Simulation summary

Task: estimate the r²SCAN result for triclinic InWMoO4 (P1).
Answer: average volume per atom 15.3 Å3/atom

Q: What does HSE06 give for ZnBe2Te3 (Cc)?
A: The theoretical smallest direct band-gap energy E_g,dir is 3.11 eV, the theoretical SOC-corrected band gap is 2.44 eV, the ρ_calc is 5.29 g/cm3 and the energy relative to competing phases is 14 meV/atom.

Q: What does r2SCAN+rVV10 give for rhombohedral HgGa4As4Se (11-23) (R3m)?
A: The surface energy is 0.78 J/m².

Q: What does DD-r2SCANH give for SiN (Pnnm)?
A: The difference between the lowest direct and fundamental band gaps (E_dir − E_g) in DD-r2SCANH is 0.68 eV.

Task: estimate the r2SCAN+U result for cubic Rb2NaCeF6 (Fm-3m).
Answer: incompressibility 38 GPa

Q: What does vdW-DF3-opt2 give for hexagonal Pb2TaS2 (0001) (P63/mmc)?
A: The surface energy is 0.39 J/m².

Task: estimate the r²SCAN result for Cu3Ga2Al9O18 (P-1).
Answer: enthalpy of formation -2.70 eV per atom

Q: What does HSE06 give for Zn3Al4O9 (R3m)?
A: The magnetic moment per atom is 0.00 μB per atom.

Task: estimate the r2SCAN+rVV10 result for hexagonal boron arsenide (11-24) (P63mc) (remark: may be polar).
Answer: surface energy 1.85 J/m²

Task: estimate the r²SCAN result for tetragonal Pd2AuHg (P4/mmm).
Answer: theoretical bandgap 0.00 eV

Task: estimate the r²SCAN result for hexagonal Zr32WAl15C16 (P63/mmc) (remark: the magnetic order is undecided).
Answer: magnetic moment per atom 0.02 μB per atom

Q: What does r²SCAN give for Ta5Mo2C8 (I4/mmm)?
A: The incompressibility is 298 GPa.